DFT results

HSE06 gives ScInS2 (space group P63/mmc, no. 194) a formation energy from the elements of -1.47 eV atom⁻¹. MACE-MPA-0 (machine-learned potential) gives VSn2 (space group Fddd, no. 70) a formation energy from the elements of -0.06 eV atom⁻¹. PBEsol predicts that PtCoNi14 (space group Amm2, no. 38) has a formation energy from the elements of 0.01 eV atom⁻¹. PET-OMat-S (machine-learned potential) predicts that Co2Pt2Ni7 (space group C2/m, no. 12) has a formation energy from the elements of -0.04 eV atom⁻¹. rVV10 predicts that rhenium oxytetrafluoride (space group C2/c, no. 15) has a formation energy from the elements of -2.19 eV atom⁻¹. PBEsol gives SrCuTeO6 (space group P-31c, no. 163) a formation energy from the elements of -1.36 eV atom⁻¹. MS1 gives Ni9ZnSn2 (space group P4/mmm, no. 123) (remark: doubtful: it includes the strain energy of another functional's geometry) a formation energy from the elements of -0.16 eV atom⁻¹. MACE-MPA-0 (machine-learned potential) predicts that Y6TaO12 (space group R-3) has a formation energy from the elements of -3.55 eV atom⁻¹.